Ga replacing Hf near the interface of an amorphous HfO2 layer on amorphous InGa3Zn2O8, a-HfO2 side, 0.8 Å from interface 2, site with 6 O nearest neighbors by HISS (remark: one site in one model; involves a charge at which the stack's own anions bond to each other; the same calculation in HSE06 missed its lab check) -> transition level above valence band of amorphous InGa3Zn2O8 (+1/-1) 1.81 eV